* (10-10)-oriented Hf6GaP2 surface [P-62m], 18.5 Å film: SevenNet-0 (machine-learned potential) surface energy 1.57 J/m2
* (10-10)-oriented ScPdP surface [P-62m], 5.7 Å film: GGA-PBEsol surface energy 1.88 J/m2
* (010)-oriented TaMn2Co3 surface [Cmmm], 18.5 Å film: GGA-PBEsol surface energy 2.57 J/m2
* (100)-oriented In3PAs2 surface [Imm2], 8.5 Å film: vdW-DF-C09 (remark: doubtful: it includes the strain energy of another functional's geometry) surface energy 0.69 J/m2
* (11-20)-oriented PtFeO2 surface [R-3m], 4.2 Å film: WC (remark: doubtful: it includes the strain energy of another functional's geometry) surface energy 1.35 J/m2
* SrCu3 [R-3m], (11-20) surface, 4.2 Å film: HSE (remark: doubtful: it includes the strain energy of another functional's geometry) surface energy 0.84 J/m2
* (001)-oriented HfZr5In6 surface [Immm], 13.2 Å film: GGA-PBEsol surface energy 1.36 J/m2
* IrGaGe2 [Cmcm], (001) surface, 11.7 Å film: OFR2 (remark: doubtful: it includes the strain energy of another functional's geometry) surface energy 0.87 J/m2
* (10-10)-oriented MgScPd4Ga2 surface [R-3m], 3.8 Å film: optPBE-vdW (remark: doubtful: it includes the strain energy of another functional's geometry) surface energy 1.27 J/m2
* beta-FeB [Pnma], (001) surface, 5.9 Å film: LDA (remark: doubtful: it includes the strain energy of another functional's geometry) surface energy 3.82 J/m2
* (100)-oriented Na2PtTe2 surface [Cmc2_1], 7.8 Å film: r²SCAN surface energy 0.58 J/m2
* (11-20)-oriented HfZrBiSb surface [P-3m1], 4.1 Å film: HSE12s (remark: doubtful: it includes the strain energy of another functional's geometry) surface energy 0.75 J/m2